When an O atom (bonded to 3 In; 3.88 Å from the defect) at an O vacancy holding one H (charge +1; as H on metal; the missing O was bonded to 4 In; nearest metals In at 2.1 Å, In at 2.1 Å, In at 2.4 Å, In at 2.5 Å and Ga at 3.4 Å) in amorphous In-Ga-O with In:Ga = 2:1 is calculated with DFT (r2SCAN) (remark: such values missed their lab check; a learned potential made the glass), the oxygen-17 quadrupolar coupling C_Q is 4.38 MHz and the EFG asymmetry parameter η is 0.48.
When an O atom (bonded to 3 In and 1 Zn at 2.03 to 2.22 Å) in amorphous indium gallium zinc oxide with an atomic ratio of In:Ga:Zn = 3:2:1 (defect-free, melt-quenched sample 5) is calculated with r²SCAN with semicore states (remark: such values missed their lab check; a learned potential made the glass), the oxygen-17 quadrupolar coupling C_Q is -2.37 MHz.
When an O atom (of a hydroxyl; neighbours Ga at 1.88 Å (which has 4 O), In at 2.21 Å (6 O); H at 1.000 Å; 1.0 Å from the defect) at interstitial H (charge +1; as a hydroxyl; nearest metals Ga at 2.3 Å, In at 2.6 Å, Ga at 2.8 Å, Ga at 2.8 Å and Ga at 2.9 Å) in amorphous indium gallium zinc oxide with an atomic ratio of In:Ga:Zn = 1:2:1 is calculated with LAK on r²SCAN geometries (remark: such values missed their lab check; a learned potential made the glass), the oxygen-17 quadrupolar coupling C_Q is 5.06 MHz and the EFG asymmetry parameter η is 0.79.
We ran HSE06 on r²SCAN geometries on an O atom (bonded to 3 In and 1 Zn; 2.82 Å from the defect) at an O vacancy (charge 0; the missing O was bonded to 2 In and 2 Zn; nearest metals In at 1.6 Å, In at 1.8 Å, Zn at 2.3 Å, Zn at 2.5 Å and Zn at 3.2 Å) in amorphous indium gallium zinc oxide with an atomic ratio of In:Ga:Zn = 3:1:1 (remark: such values missed their lab check; a learned potential made the glass; includes a lasting rearrangement of the glass) and found that its oxygen-17 quadrupolar coupling C_Q is -3.15 MHz.
We ran r²SCAN with semicore states on an O atom (bonded to 2 In and 1 Ga at 1.99 to 2.14 Å) in amorphous In-Ga oxide (In:Ga = 1:2) (defect-free, quenched sample 3) (remark: such values missed their lab check; a learned potential made the glass) and found that its oxygen-17 quadrupolar coupling C_Q is 6.00 MHz.
When an O atom (bonded to 2 Ga and 1 Zn at 1.84 to 2.04 Å) in amorphous Ga-Zn-O with Ga:Zn = 1:1 (defect-free, melt-quenched sample 3) is calculated with LAK on r²SCAN geometries (remark: such values missed their lab check; a learned potential made the glass), the oxygen-17 quadrupolar coupling C_Q is 5.16 MHz.
We ran HSE06 on r²SCAN geometries on an O atom (bonded to 3 Ga and 1 Zn; 2.43 Å from the defect) at an O vacancy (charge +2; the missing O was bonded to 3 Ga; nearest metals Ga at 2.6 Å, Ga at 2.7 Å, Ga at 2.8 Å, Ga at 3.0 Å and Ga at 3.4 Å) in amorphous Ga-Zn oxide (Ga:Zn = 5:1) (remark: such values missed their lab check; a learned potential made the glass; the sign means little, as η is near 1) and found that its oxygen-17 quadrupolar coupling C_Q is 4.85 MHz.
We ran LAK on r²SCAN geometries on an O atom (bonded to 2 Ga and 1 Zn at 1.83 to 1.98 Å) in amorphous indium gallium zinc oxide with an atomic ratio of In:Ga:Zn = 2:3:1 (defect-free, melt-quenched sample 5) (remark: such values missed their lab check; a learned potential made the glass) and found that its oxygen-17 quadrupolar coupling C_Q is 5.65 MHz.
We ran DFT (r2SCAN) on an O atom (of a hydroxyl; neighbours Ga at 1.97 Å (which has 4 O), In at 2.16 Å (5 O), Zn at 2.35 Å (5 O); H at 0.994 Å; 0.99 Å from the defect) at interstitial H (charge +1; as a hydroxyl; nearest metals Ga at 2.3 Å, In at 2.5 Å, Ga at 2.8 Å, In at 2.9 Å and Zn at 3.0 Å) in amorphous indium gallium zinc oxide with an atomic ratio of In:Ga:Zn = 5:1:3 (remark: such values missed their lab check; a learned potential made the glass; includes a lasting rearrangement of the glass; the sign means little, as η is near 1) and found that its oxygen-17 quadrupolar coupling C_Q is 3.93 MHz and its EFG asymmetry parameter η is 0.94.
We ran LAK on r²SCAN geometries on an O atom (bonded to 3 Ga; 2.65 Å from the defect) at an O vacancy with one H 2.3 Å away (charge -1; as H on metal; the missing O was bonded to 3 Ga; the metals nearest to the vacant site are Ga at 1.0 Å, Ga at 1.7 Å, Ga at 3.0 Å, Ga at 3.5 Å and Ga at 3.6 Å) in amorphous Ga2O3 (remark: such values missed their lab check; a learned potential made the glass; metals trap two of the electrons; includes a lasting rearrangement of the glass) and found that its oxygen-17 quadrupolar coupling C_Q is 5.81 MHz.
We ran HSE06 on r²SCAN geometries on an O atom (bonded to 2 Ga and 1 Zn; 2.80 Å from the defect) at two interstitial H from a split H2 (charge 0; as one H on metal and a hydroxyl; the metals nearest to either H are Zn at 1.6 Å, Ga at 2.4 Å, Zn at 2.5 Å, Ga at 2.6 Å and Zn at 2.7 Å) in amorphous InGaZnO4 with a low mass density of 5.53 g cm⁻³ (remark: such values missed their lab check; a learned potential made the glass) and found that its oxygen-17 quadrupolar coupling C_Q is -5.12 MHz.
We ran r²SCAN with semicore states on an O atom (bonded to 2 Ga and 1 Zn at 1.84 to 1.93 Å) in amorphous Ga-Zn-O with Ga:Zn = 2:1 (defect-free, melt-quenched sample 8) (remark: such values missed their lab check; a learned potential made the glass) and found that its oxygen-17 quadrupolar coupling C_Q is 5.30 MHz.
When an O atom (bonded to 2 In and 2 Zn; 3.48 Å from the defect) at interstitial H (charge -1; as H on metal; nearest metals Zn at 1.7 Å, Zn at 2.0 Å, In at 2.0 Å, In at 2.8 Å and Zn at 3.3 Å) in amorphous In-Zn-O with In:Zn = 1:2 is calculated with HSE06 on r²SCAN geometries (remark: such values missed their lab check; a learned potential made the glass; it may ionize in a larger cell; usually not the lowest form at this charge), the oxygen-17 quadrupolar coupling C_Q is 2.38 MHz.
We ran DFT (r2SCAN) on an O atom (bonded to 2 Ga and 1 Zn; 3.36 Å from the defect) at interstitial H (charge -1; as H on metal; nearest metals In at 1.8 Å, In at 3.0 Å, Ga at 3.1 Å, Ga at 3.2 Å and Ga at 3.2 Å) in amorphous indium gallium zinc oxide with an atomic ratio of In:Ga:Zn = 1:4:1 (remark: such values missed their lab check; a learned potential made the glass; usually not the lowest form at this charge; includes a lasting rearrangement of the glass) and found that its oxygen-17 quadrupolar coupling C_Q is 2.18 MHz and its EFG asymmetry parameter η is 0.27.
We ran LAK on r²SCAN geometries on an O atom (bonded to 4 In at 2.12 to 2.25 Å) in amorphous In-Zn-O with In:Zn = 5:1 (defect-free, melt-quenched sample 5) (remark: such values missed their lab check; a learned potential made the glass) and found that its oxygen-17 quadrupolar coupling C_Q is 2.11 MHz.
When an O atom (bonded to 1 In and 3 Zn at 1.87 to 2.16 Å) in amorphous indium gallium zinc oxide with an atomic ratio of In:Ga:Zn = 1:1:2 (defect-free, melt-quenched sample 7) is calculated with LAK on r²SCAN geometries (remark: such values missed their lab check; a learned potential made the glass), the oxygen-17 quadrupolar coupling C_Q is 1.87 MHz.
When an O atom (bonded to 3 In and 1 Zn; 2.28 Å from the defect) at an O vacancy (charge +2; the missing O was bonded to 2 In and 2 Zn; nearest metals Zn at 1.8 Å, In at 2.6 Å, Zn at 2.6 Å, In at 2.7 Å and In at 3.4 Å) in amorphous indium gallium zinc oxide with an atomic ratio of In:Ga:Zn = 2:1:3 is calculated with DFT (r2SCAN) (remark: such values missed their lab check; a learned potential made the glass; includes a lasting rearrangement of the glass), the oxygen-17 quadrupolar coupling C_Q is 2.06 MHz and the EFG asymmetry parameter η is 0.85.
When an O atom (bonded to 2 In and 1 Ga; 3.40 Å from the defect) at an O vacancy (charge +2; the missing O was bonded to 1 In and 2 Ga; nearest metals Ga at 1.8 Å, In at 1.9 Å, Ga at 2.9 Å, Ga at 3.2 Å and In at 3.7 Å) in amorphous In-Ga-O with In:Ga = 1:1 is calculated with HSE06 on r²SCAN geometries (remark: such values missed their lab check; a learned potential made the glass), the oxygen-17 quadrupolar coupling C_Q is 5.12 MHz.
When an O atom (bonded to 2 In and 3 Zn; to 2 In and 2 Zn without the defect; 3.99 Å from the defect) at an O vacancy (charge 0; the missing O was bonded to 1 In, 1 Ga and 2 Zn; nearest metals Ga at 1.4 Å, Zn at 1.6 Å, Zn at 1.7 Å, In at 2.7 Å and Zn at 3.3 Å) in amorphous indium gallium zinc oxide with an atomic ratio of In:Ga:Zn = 5:1:6 is calculated with DFT (r2SCAN) (remark: such values missed their lab check; a learned potential made the glass), the oxygen-17 quadrupolar coupling C_Q is -3.64 MHz and the EFG asymmetry parameter η is 0.34.
When an O atom (bonded to 4 Zn; 2.91 Å from the defect) at an O vacancy holding two H (charge 0; as two H on metals; the missing O was bonded to 1 Ga and 3 Zn; nearest metals Ga at 1.6 Å, Zn at 2.1 Å, Zn at 2.2 Å, Zn at 2.7 Å and Zn at 3.4 Å) in amorphous indium gallium zinc oxide with an atomic ratio of In:Ga:Zn = 1:3:6 is calculated with DFT (r2SCAN) (remark: such values missed their lab check; a learned potential made the glass), the oxygen-17 quadrupolar coupling C_Q is -1.30 MHz and the EFG asymmetry parameter η is 0.45.
When an O atom (bonded to 1 In and 3 Ga at 1.87 to 2.28 Å) in amorphous In-Ga-O with In:Ga = 1:5 (defect-free, melt-quenched sample 7) is calculated with LAK on r²SCAN geometries (remark: such values missed their lab check; a learned potential made the glass), the oxygen-17 quadrupolar coupling C_Q is -3.80 MHz.
We ran DFT (r2SCAN) on an O atom (bonded to 4 Zn; 3.59 Å from the defect) (the lower in coupling of 2 such) at interstitial H (charge -1; as a hydroxyl; nearest metals Zn at 2.3 Å, Zn at 2.5 Å, Zn at 2.8 Å, Zn at 3.0 Å and Zn at 3.4 Å) in amorphous Ga-Zn-O with Ga:Zn = 1:5 (remark: such values missed their lab check; a learned potential made the glass; metals trap two of the electrons, and in HSE06 such forms are almost never as stable as charge +1; includes a lasting rearrangement of the glass) and found that its oxygen-17 quadrupolar coupling C_Q is -2.44 MHz and its EFG asymmetry parameter η is 0.76.
We ran HSE06 on r²SCAN geometries on an O atom (bonded to 3 In and 1 Zn; 3.60 Å from the defect) at interstitial H (charge -1; as a hydroxyl; nearest metals Zn at 2.5 Å, Zn at 2.6 Å, In at 2.7 Å, In at 2.8 Å and In at 2.9 Å) in amorphous In-Zn-O with In:Zn = 2:1 (remark: such values missed their lab check; a learned potential made the glass; metals trap two of the electrons, and in HSE06 such forms are almost never as stable as charge +1; includes a lasting rearrangement of the glass) and found that its oxygen-17 quadrupolar coupling C_Q is 2.41 MHz.
When an O atom (bonded to 1 In, 1 Ga and 1 Zn at 1.83 to 2.17 Å) in amorphous In-Ga-Zn oxide (In:Ga:Zn = 1:3:2) (defect-free, quenched sample 6) is calculated with r²SCAN with semicore states (remark: such values missed their lab check; a learned potential made the glass), the oxygen-17 quadrupolar coupling C_Q is 5.34 MHz.
We ran DFT (r2SCAN) on an O atom (of a hydroxyl; neighbours Zn at 2.07 Å (which has 4 O), In at 2.22 Å (6 O), In at 2.35 Å (6 O); H at 0.974 Å; 0.97 Å from the defect) at interstitial H (charge +1; as a hydroxyl; nearest metals Zn at 2.4 Å, In at 2.5 Å, Zn at 2.5 Å, In at 2.6 Å and Zn at 3.0 Å) in amorphous In-Zn-O with In:Zn = 1:3 (remark: such values missed their lab check; a learned potential made the glass) and found that its oxygen-17 quadrupolar coupling C_Q is -5.60 MHz and its EFG asymmetry parameter η is 0.43.
We ran DFT (r2SCAN) on an O atom (bonded to 2 In and 2 Zn; 3.74 Å from the defect) at interstitial H (charge -1; as H on metal; nearest metals Zn at 1.7 Å, In at 1.9 Å, Zn at 2.7 Å, Zn at 2.8 Å and Zn at 3.0 Å) in amorphous In-Zn-O with In:Zn = 1:5 (remark: such values missed their lab check; a learned potential made the glass; usually not the lowest form at this charge; includes a lasting rearrangement of the glass) and found that its oxygen-17 quadrupolar coupling C_Q is -2.84 MHz and its EFG asymmetry parameter η is 0.62.
We ran r²SCAN with semicore states on an O atom (bonded to 4 In at 2.05 to 2.51 Å) in amorphous indium gallium zinc oxide with an atomic ratio of In:Ga:Zn = 4:1:1 (defect-free, melt-quenched sample 7) (remark: such values missed their lab check; a learned potential made the glass) and found that its oxygen-17 quadrupolar coupling C_Q is 2.64 MHz.
We ran HSE06 on r²SCAN geometries on an O atom (bonded to 1 Ga and 3 Zn; 3.98 Å from the defect) at interstitial H (charge -1; as a hydroxyl; nearest metals Ga at 2.4 Å, Ga at 2.6 Å, Ga at 2.6 Å, Zn at 2.7 Å and Zn at 2.8 Å) in amorphous In-Ga-Zn oxide (In:Ga:Zn = 1:1:4) (remark: such values missed their lab check; a learned potential made the glass; it may ionize in a larger cell; metals trap two of the electrons, and in HSE06 such forms are almost never as stable as charge +1; includes a lasting rearrangement of the glass) and found that its oxygen-17 quadrupolar coupling C_Q is 2.42 MHz.